NbPtS2TeSe in P1, triclinic
functional: r2SCAN+D3(BJ)
theoretical density: 7.088 g cm⁻³
mean NN distance: 2.456 Å
cell parameter a: 6.937 Å
b lattice parameter: 7.012 Å
lattice parameter c: 7.086 Å
mean nearest-neighbour (NN) distance of selenium for a coordination number of 3: 2.606 Å

Sc4AgCu in P4/mmm, tetragonal
functional: HSE06
net magnetic moment μ: 0.38 μB/atom

ScPdGa(001) slab in Pnma, orthorhombic, film thickness 7.5 Å
functional: HSE06
electron work function: 4.32 eV

MnCo4Al5 in P4/mmm, (101) surface, 11.1 Å film
functional: PBEsol
net magnetic moment μ: 0.36 μB/atom

Nb5Mo4Al(110) slab in P4/mmm, tetragonal, film thickness 4.6 Å
functional: HSE03
remark: doubtful: it includes the strain energy of another functional's geometry
γ_surf: 2.59 J/m^2

Y3Sb2Se in P-3m1, trigonal, I_{Se}, substitution level 1/4
functional: r2SCAN
DOS near E_F (about ±0.4 eV): 0.351 states/eV per atom

Pd5Pt3Zn3 in Cm
functional: r2SCAN
average volume per atom: 14.7 Å³/atom

ordered In0.4Ga0.6P0.4Sb0.6 in Cm, monoclinic
functional: r2SCAN+D3(BJ)-ATM
calculated energy gap: 0.34 eV

Ag2HgGeTe4 in I-4, tetragonal
functional: PET-OMAD-S (machine-learned potential)
average volume per atom: 31.5 Å³/atom

CdZn2STe2 in I-4m2, (100) surface, 4.2 Å film
functional: rMS-RPBEl
remark: doubtful: it includes the strain energy of another functional's geometry
γ_surf: 0.11 J/m^2

Zr6GaBi2 in P-62m, hexagonal, V_{Zr}⁰ (12-fold site), 27-atom supercell, elemental reference states
functional: r2SCAN
defect formation energy: 2.60 eV

RbSbTe2 in R-3m, rhombohedral, Se_{Te}, substitution level 1/14
functional: r2SCAN
calculated widest DOS gap near the Fermi level E_F: 0.906 eV
calculated energy of the lowest unoccupied state relative to the highest occupied state: 0.906 eV

PtNi2Al3(10-10) slab in P-3m1, trigonal, film thickness 10.8 Å
functional: MACE-MPA-0 (machine-learned potential)
γ_surf: 1.54 J/m^2

Sr2MgIr4Ge3 in P-4m2, tetragonal, H_{i}⁰, supercell of 30 atoms
functional: PBEsol
DOS near E_F (about ±0.4 eV): 0.364 states/eV per atom

Sn5Ge3Si4 in P1, triclinic, V_{Si}⁰ (next to 2 Ge, 1 Si and 1 Sn), 24-atom supercell, elemental reference states
functional: r2SCAN
remark: doubtful
defect formation energy: 1.31 eV

Cu4MnSi2S7 in P1, triclinic, V_{S}⁰ (site 4 of 4), supercell of 28 atoms
functional: r2SCAN+rVV10
net spin magnetisation per cell: 10 Bohr magnetons
largest local spin magnetic moment μ_spin: 4.373 Bohr magnetons

LaBi2O4I in P4/mmm, tetragonal, V_{I}⁰, 32-atom supercell, elemental reference states
functional: r2SCAN
defect formation energy: 2.55 eV

Au2Cu8Ge in C2/m
functional: MS-B86bl
DOS near E_F (about ±0.4 eV): 0.319 states/eV per atom

ZrV2Ga4 in I4/mmm, tetragonal
functional: vdW-DF-cx
DOS near E_F (about ±0.4 eV): 0.488 states/eV per atom

CuV2F12 in P-1, triclinic, 2D form, 2-layer
functional: PET-OMat-S+D3(BJ) (machine-learned potential)
energy of cleavage: 0.22 J/m^2

ScSi2NbO8 in I-4, tetragonal
functional: HSE06
calculated widest DOS gap near the Fermi level E_F: 4.491 eV
calculated energy of the lowest unoccupied state relative to the highest occupied state: 4.491 eV

Cs2SrSn2S4 in C2/m
functional: LAK
remark: doubtful: it includes the strain energy of another functional's geometry
formation energy from the elements: -1.30 eV/atom

W3SeS4Te in Cm, monoclinic
functional: GFN1-xTB (tight binding)
remark: doubtful: it relaxed to a cell whose proportions differ from the given one's by over 8%
average volume per atom: 17.7 Å³/atom

Hf2Au2In in P42/mnm, tetragonal
functional: HSE06
remark: doubtful: it includes the strain energy of another functional's geometry
formation energy from the elements: -0.50 eV/atom